Computed values

The S-S pair (SN–SN) in AlN (aluminium nitride) (charge -1, spin 1/2, about Cs symmetry, nucleus: N with 4 Al at 1.85 to 1.91 Å, 3.25 Å from the atom with the most spin) was studied in r2SCAN on HSE06 geometries, where its C$_{Q}$(¹⁴N) equals -0.23 MHz and its atomic spin population (Voronoi partitioning) equals 0.062 electrons.
Within HSE06, the N-N pair (NO–NO) in polar orthorhombic hafnium(IV) oxide (Pca2$_{1}$) (charge +1, spin 1/2, on the O site with 3 Hf at a mean 2.10 Å and the O site with 3 Hf at a mean 2.10 Å, about C1 symmetry, nucleus: N with 1 N at 1.37 Å and 4 Hf at 2.17 to 2.90 Å, part of the defect, 1.37 Å from the atom with the most spin) (remark: the electron may be partly the host's own; the sign means little, as η is near 1) is found to have a C$_{Q}$(¹⁴N) of -3.52 MHz and an asymmetry of the EFG tensor of 0.91.
The Sn-vacancy pair (SnGa–VGa) in GaN (gallium mononitride) (charge +1, spin 3/2, about Cs symmetry, nucleus: N with 3 Ga at 1.93 to 1.94 Å, with the most spin, mean of 2 alike) was studied in r2SCAN on HSE06 geometries (remark: the ground state is unsure), where its C$_{Q}$(¹⁴N) equals 3.98 MHz and its atomic spin population (Voronoi partitioning) equals 0.827 electrons.
Within HSE06, C on B's site next to a vacancy of B in h-BN (P63/mmc) (at the measured lattice, charge 0, spin 1, about Cs symmetry, nucleus: N with 3 B at 1.44 to 1.46 Å, 2.39 Å from the atom with the most spin) (remark: not fully relaxed; the sign means little, as η is near 1) is found to have a C$_{Q}$(¹⁴N) of 0.34 MHz and an asymmetry of the EFG tensor of 0.93.